With r2SCAN ΔSCF on r2SCAN+rVV10 geometries, we obtain for a surface W atom (bonded to H, O and 10 W, and to Si of the adsorbate; 1.1 Å below the adsorbate-free surface's top heavy atom) beside the adsorbed product of the step SiH3(NiPr2) → SiH3* + NiPr2* on W(110) surface with a 1/2 ML (2×1) oxygen overlayer in threefold sites (adsorbed at an areal density of 0.88/nm²) (remark: its lab check passed, but had no case like this; the product may have lower forms) a core-level W 4f7/2 binding energy (from the Fermi level, calibrated to one measured line) of 31.50 eV, a core-level W 4f7/2 binding-energy shift (relative to the substrate's own line) of 0.11 eV, an initial-state part of the W 4f7/2 shift (relative to the substrate's own line) of 0.22 eV and a final-state (screening) part of the W 4f7/2 shift (relative to the substrate's own line) of -0.11 eV.